{"formula": "cubic titanium monocarbide", "sg": "Fm3̄m, cubic", "case": "tantalum on the titanium site, chemical potentials bounded by the elemental phases or spontaneous vacancy formation, competing compounds not considered", "xc": "r2SCAN meta-GGA", "remark": "not checked against measurements", "dissolution energy of Ta from bulk Ta (Ti-rich) [eV]": -1.36, "dissolution energy of Ta from bulk Ta (C-rich) [eV]": -2.16}
{"formula": "cubic purple gold", "sg": "Fm3̄m, cubic", "case": "iridium on the aluminum site, chemical potentials bounded by the elemental phases or spontaneous vacancy formation, competing compounds not considered", "xc": "r2SCAN meta-GGA", "remark": "not checked against measurements", "dissolution energy of Ir from bulk Ir (Au-rich) [eV]": 1.00, "dissolution energy of Ir from bulk Ir (Al-rich) [eV]": 1.72}
{"formula": "trigonal tungsten semicarbide", "sg": "P3̄1m, trigonal", "case": "iron on the tungsten site, chemical potentials bounded by the elemental phases or spontaneous vacancy formation, competing compounds not considered", "xc": "RPBE on r²SCAN geometries", "remark": "not checked against measurements", "dissolution energy of Fe from bulk Fe (W-rich) [eV]": 0.43, "dissolution energy of Fe from bulk Fe (C-rich) [eV]": 0.38}
{"formula": "cubic hafnium monocarbide", "sg": "Fm3̄m, cubic", "case": "lanthanum on the hafnium site", "xc": "RPBE on r²SCAN geometries", "remark": "not checked against measurements", "dissolution energy of La with elemental bulk La and Hf as reference states [eV]": 4.76}
{"formula": "TiSi2", "sg": "Cmcm", "case": "Zr on Ti's site", "xc": "PBEsol on r²SCAN geometries", "remark": "not checked against measurements", "dissolution energy of Zr with elemental bulk Zr and Ti as reference states [eV]": 0.06}
{"formula": "Zr", "sg": "P63/mmc", "case": "Li on Zr's site", "xc": "RPBE on r²SCAN geometries", "remark": "not checked against measurements", "solution energy of Li relative to bulk Li [eV]": 0.64}
{"formula": "ZrSiO₄ in non-crystalline form", "case": "one H2 molecule, most stable site in a single supercell, center 2.55 Å from the nearest unperturbed host atom, shortest guest–host distance d(H–O) = 2.43 Å", "xc": "PBE0-D3(BJ) on r²SCAN+rVV10 geometries", "remark": "not checked against measurements; a learned potential made the glass", "incorporation energy relative to the isolated gas species (negative if bound) [eV]": -0.11}
{"formula": "trigonal Al₃Ni₂", "sg": "P3̄m1, trigonal", "case": "bound Br–vacancy pair, with the vacancy on the Al site,, most favorable of the nonequivalent Al sites, Br surrounded by 5 Ni and 3 Al, counting the cost of creating the vacancy, Br supplied by HBr with H₂ evolution, Al chemical potential from its elemental phase", "xc": "RPBE on rescaled r²SCAN geometries", "remark": "not checked against measurements", "solution energy without ZPE correction [eV]": 3.61, "ZPE-corrected solution energy (ZPE from r2SCAN) [eV]": 3.61}
{"formula": "TaN", "sg": "P-6m2", "case": "La on Ta's site, rich limits set by the pure elements or spontaneous vacancies, ignoring other compounds", "xc": "RPBE on r²SCAN geometries", "remark": "not checked against measurements; a structure wasn't relaxed in its final electronic state; may not be converged with the cell's size", "dissolution energy of La from bulk La (Ta-rich) [eV]": 4.44, "dissolution energy of La from bulk La (N-rich) [eV]": 2.55}
{"formula": "hexagonal niobium diboride", "sg": "P6/mmm, hexagonal", "case": "chromium on the niobium site", "xc": "RPBE on r²SCAN geometries", "remark": "not checked against measurements", "dissolution energy of Cr with elemental bulk Cr and Nb as reference states [eV]": 1.28}
{"formula": "cubic platinum dialuminide", "sg": "Fm3̄m, cubic", "case": "tungsten on the aluminum site", "xc": "RPBE on r²SCAN geometries", "remark": "not checked against measurements", "dissolution energy of W with elemental bulk W and Al as reference states [eV]": 2.58}
{"formula": "cubic nickel disilicide", "sg": "Fm3̄m, cubic", "case": "interstitial carbon atom, ground-state configuration, C adjacent to 3 Si and 1 Ni, for CH₄ reacting to give dissolved C and free H₂", "xc": "RPBE on rescaled r²SCAN geometries", "remark": "not checked against measurements", "solution energy without ZPE correction [eV]": 4.63, "ZPE-corrected solution energy (ZPE from r2SCAN) [eV]": 4.11}
{"formula": "hexagonal tungsten monocarbide", "sg": "P6̄m2, hexagonal", "case": "interstitial iridium atom", "xc": "RPBE on r²SCAN geometries", "remark": "not checked against measurements", "solution energy of Ir relative to bulk Ir [eV]": 11.22}
{"formula": "Y₂O₃ in non-crystalline form", "case": "one N2 molecule, most stable site in a single supercell, center 1.73 Å from the nearest unperturbed host atom, shortest guest–host distance d(N–O) = 2.33 Å", "xc": "PBE0-D3(BJ) on r²SCAN+rVV10 geometries", "remark": "not checked against measurements; a learned potential made the glass; bonds of the glass change", "incorporation energy relative to the isolated gas species (negative if bound) [eV]": 0.82}
{"formula": "tetragonal dititanium nitride", "sg": "P4₂/mnm, tetragonal", "case": "palladium on the titanium site, chemical potentials bounded by the elemental phases or spontaneous vacancy formation, competing compounds not considered", "xc": "PBEsol on r²SCAN geometries", "remark": "not checked against measurements", "dissolution energy of Pd from bulk Pd (Ti-rich) [eV]": 2.78, "dissolution energy of Pd from bulk Pd (N-rich) [eV]": 0.57}
{"formula": "an extra Rh atom in amorphous La2Si2O7", "case": "charge +3, Fermi level at mid-gap, mean over cells' lowest sites", "xc": "r2SCAN meta-GGA", "remark": "not checked against measurements; a learned potential made the glass", "solution energy referenced to bulk Rh [eV]": 3.66, "solution energy relative to a free Rh atom [eV]": -1.75}
{"formula": "hexagonal hafnium metal", "sg": "P6₃/mmc, hexagonal", "case": "substitutional beryllium dopant", "xc": "RPBE on r²SCAN geometries", "remark": "not checked against measurements", "solution energy of Be relative to bulk Be [eV]": 0.91}
{"formula": "cubic AlIr", "sg": "Pm3̄m, cubic", "case": "hafnium on the aluminum site", "xc": "optB86b-vdW on r²SCAN geometries", "remark": "not checked against measurements", "dissolution energy of Hf with elemental bulk Hf and Al as reference states [eV]": 0.56}
{"formula": "cubic AlOs", "sg": "Pm3̄m, cubic", "case": "hafnium on the aluminum site, chemical potentials bounded by the elemental phases or spontaneous vacancy formation, competing compounds not considered", "xc": "PBEsol on r²SCAN geometries", "remark": "not checked against measurements", "dissolution energy of Hf from bulk Hf (Os-rich) [eV]": -1.11, "dissolution energy of Hf from bulk Hf (Al-rich) [eV]": -0.40}
{"formula": "ZrSi2", "sg": "Cmcm", "case": "S trapped at a vacancy of Si, the lowest of the inequivalent Si sites, S next to 8 Si and 4 Zr, including the vacancy's formation, S taken from H2S with release of H2, removed Si referred to the pure element", "xc": "r2SCAN meta-GGA", "remark": "not checked against measurements", "solution energy without ZPE correction [eV]": 0.56, "E_sol (with ZPE) [eV]": 0.46}
{"formula": "HfAl₂O₅ in non-crystalline form", "case": "one triplet O2 molecule, most stable site in a single supercell, center 2.19 Å from the nearest unperturbed host atom, shortest guest–host distance d(O–O) = 2.51 Å", "xc": "rev-vdW-DF2 on r²SCAN+rVV10 geometries", "remark": "not checked against measurements; a learned potential made the glass; the search can miss sites where the gas takes an electron or reacts", "incorporation energy relative to the isolated gas species (negative if bound) [eV]": 0.75}
{"formula": "an extra Ni atom in fluorosilicate glass (SiOF) with 7% F", "case": "charge 0, mean over cells' lowest sites", "xc": "DD-PBE0 on r²SCAN geometries", "remark": "not checked against measurements; the glass is a bond-switching model; an electronic state is unsure", "solution energy relative to a free Ni atom [eV]": 0.69}
{"formula": "cubic AlMo₃", "sg": "Pm3̄n, cubic", "case": "potassium on the aluminum site", "xc": "optB86b-vdW on r²SCAN geometries", "remark": "not checked against measurements", "dissolution energy of K with elemental bulk K and Al as reference states [eV]": 8.02}
{"formula": "hexagonal vanadium aluminium carbide", "sg": "P6₃/mmc, hexagonal", "case": "platinum on the carbon site", "xc": "RPBE on r²SCAN geometries", "remark": "not checked against measurements", "solution energy of Pt relative to bulk Pt and diamond [eV]": 5.11}